Computed values

harmonic transition-state theory on optB88-vdW//rev-vdW-DF2 gives cyclo[CH(SiCl₂)CHCHCHCH]* → cyclo[CH(SiCl)CHCHCHCH]* + Cl* on Co/Si-terminated CoSi(100) (remark: the same calculation in rev-vdW-DF2 missed its lab check on barriers) a log10 of the rate constant of the forward reaction in s⁻¹ at 200 °C of 8.9, a log10 of the rate constant of the forward reaction in s⁻¹ at 300 °C of 9.4, a log10 of the rate constant of the forward reaction in s⁻¹ at 400 °C of 9.8 and a lg(k_rev/s⁻¹) at 300 °C, site-normalised, unit coverages of 9.8.
harmonic transition-state theory on optB88-vdW//rev-vdW-DF2 predicts that the dissociation of adsorbed NCHO into adsorbed NCO and H on Cu(111) (remark: the same calculation in rev-vdW-DF2 missed its lab check on barriers) has a log10 of the rate constant of the forward reaction in s⁻¹ at 200 °C of 4.2, a log10 of the rate constant of the forward reaction in s⁻¹ at 300 °C of 5.9, a log10 of the rate constant of the forward reaction in s⁻¹ at 400 °C of 7.1 and a lg(k_rev/s⁻¹) at 300 °C, site-normalised, unit coverages of 0.4.